tetragonal Cs₄Ca₄AsPSb₂ (I4mm, no. 107) by HSE06 => Cs₂Ca₂AsSb–Cs₂Ca₂PSb mixing energy (P4mm endmembers as reference) -0.252 meV/atom